Calculated properties

ZnPd4Si (Pnma) | r2SCAN | formation enthalpy -0.6 eV/atom
Hg(SCN)2 (C2/m) | r2SCAN | splitting between the lowest and next conduction bands at the conduction band minimum 1.97 eV | smallest energy separation to the next band among states near the valence band maximum 0.06 eV | effective hole mass mh* along the direction of smallest mass 0.94 mₑ | maximum eigenvalue of the hole effective-mass tensor 7.81 mₑ | depth of the highest opposite-spin valence state below the valence band maximum 0.00 eV | splitting between the top two valence bands at the VBM 0.27 eV
I3Br (P-1) | r²SCAN+rVV10 | net spin moment 0.0 Bohr magnetons per atom
Mn7As10O18Br8 (P-1) | r²SCAN+U+rVV10 | bulk modulus K 26 GPa